First-principles data

an O vacancy with added H near the interface of monoclinic HfO2(001) on amorphous SiO2, 0.8 Å into the monoclinic HfO2 from interface 2 by r2SCAN meta-GGA (remark: one site in one model; the same calculation in HSE06 missed its lab check) => trap level Et(+1/0) above EV of monoclinic HfO2 4.12 eV